Calculated properties

DFT-PBEsol run on TaSe4 (space group P4/mcc), face: (1 0 0) finished: minimum surface energy among terminations of the (100) plane = 0.13 J m⁻²
DFT-r2SCAN run on monoclinic Y5Te2 (space group C2/c), face: (1 0 0) finished: minimum surface energy among terminations of the (100) plane = 0.59 J m⁻², work function of the most stable (100) termination = 2.87 eV
DFT-r2SCAN run on cubic perovskite BaNbO3 (space group Pm-3m), face: (1 0 0) finished: minimum surface energy among terminations of the (100) plane = 0.72 J m⁻²
DFT-r2SCAN run on La2Cu3In5 (space group Ibam), face: (1 0 0) finished: minimum surface energy among terminations of the (100) plane = 0.90 J m⁻², work function of the most stable (100) termination = 3.52 eV
DFT-r2SCAN run on ZnGeO3 (space group C2/c), face: (1 0 0) finished: minimum surface energy among terminations of the (100) plane = 1.21 J m⁻²
DFT-r2SCAN run on Y3Ga5O12 (space group Ia-3d), face: (1 0 0) finished: minimum surface energy among terminations of the (100) plane = 1.45 J m⁻²
DFT-r2SCAN run on monoclinic NaZnGe (space group P21/c), face: (1 0 0) finished: minimum surface energy among terminations of the (100) plane = 0.44 J m⁻²
DFT-r2SCAN run on A15 Nb3Os (space group Pm-3n), face: (1 0 0) finished: minimum surface energy among terminations of the (100) plane = 2.77 J m⁻², work function of the most stable (100) termination = 3.76 eV
DFT-r2SCAN run on hexagonal Zr5Ga3C (space group P63/mcm), face: (1 0 0) finished: minimum surface energy among terminations of the (100) plane = 1.70 J m⁻², work function of the most stable (100) termination = 4.68 eV
DFT-r2SCAN run on tetragonal Sc2TiIr5B2 (space group P4/mbm), face: (1 0 0) finished: minimum surface energy among terminations of the (100) plane = 2.41 J m⁻², work function of the most stable (100) termination = 4.46 eV
DFT-r2SCAN run on orthorhombic La3Ni2Sn3 (space group Cmcm), face: (1 0 0) finished: minimum surface energy among terminations of the (100) plane = 1.05 J m⁻²